RPBE gives a sheet of WTe2 an ionization energy of 4.6 eV.